PBE predicts that hexagonal Laves phase Fe$_{2}$Ta has a net magnetic moment of 0.73 μB per atom.
LDA gives TiNbO$_{4}$ (space group I$\bar{4}$m2) (remark: doubtful: the smearing may have much effect on the result) a net magnetic moment of 0.03 μB per atom.
PBE predicts that AlCu$_{3}$Ni$_{2}$ (space group Pm) has a net magnetic moment of 0.09 μB per atom.
PBE predicts that Ru7Co (space group Pmmm) (+1.6% biaxial strain in the (001) plane) has a net magnetic moment of 0.16 μB per atom.